crystal	space group	system	method	remark	result
Rb4CdCl6	R-3c	K substituting for Rb (8-fold site), 1 in 16	DFT (r2SCAN)	-	calculated widest band gap in the vicinity of the Fermi level 4.674 eV; calculated energy gap between occupied and unoccupied states 4.674 eV
Y2MgGeO6	R-3, rhombohedral	-	DSH	-	calculated widest band gap in the vicinity of the Fermi level 8.021 eV; calculated energy gap between occupied and unoccupied states 8.021 eV
MnTiTe4	P-3m1, trigonal	-	r²SCAN+rVV10	-	unit cell dimension a 3.830 Å; length of lattice vector c 12.80 Å
PdTaTiHf	P4mm, tetragonal	Zr_Ti defect, substitution level 1/8	DFT (r2SCAN)	-	unit cell dimension a 3.242 Å; length of lattice vector c 6.784 Å; mean dopant–neighbour distance over the 8 closest atoms 2.867 Å; relative variation of the volume per atom 1.049 %
LaCoSb2	P4/nmm	(100) surface, 6.5 Å film	PBEsol+SOC	doubtful: it includes the strain energy of another functional's geometry	surface energy γ 1.0 J/m^2
Y3Au2Ge4	C2/m	-	hybrid DFT (HSE06)	-	calculated electronic band gap 0.0 eV
Ga8Te3S5	P1, triclinic	Se_S defect (site 4 of 5), substitution level 1/10	CAM-B3LYP	-	calculated widest band gap in the vicinity of the Fermi level 3.609 eV; calculated energy gap between occupied and unoccupied states 3.609 eV
NbTe5	Cmcm, orthorhombic	Sb_Nb defect, substitution level 1/6	r²SCAN+D3(BJ)	-	density of states within about 0.4 eV of the Fermi energy 0.384 states/eV per atom
Cu2YCa2	P4/mbm, tetragonal	-	DFT (r2SCAN)	-	density of states within about 0.4 eV of the Fermi energy 0.688 states/eV per atom
FeNi2	P-62m	neutral Fe vacancy (site 2 of 2), 27-atom cell	BEEF-vdW	-	density of states within about 0.4 eV of the Fermi energy 0.966 states/eV per atom; spin polarization near the Fermi level -55.38 %; M_tot per cell 32.93 μ_B; highest spin moment of any atom 2.923 μ_B
BaNa2SiSe4	I-42m, tetragonal	Se_Si[0] defect, supercell of 32 atoms	hybrid DFT (HSE06)	-	calculated widest band gap in the vicinity of the Fermi level 1.750 eV; calculated energy gap between occupied and unoccupied states 1.750 eV
Ga2SeTe2	Cc, monoclinic	As_Se defect, substitution level 1/6	DFT (r2SCAN)	-	energy of substitution 1.5 eV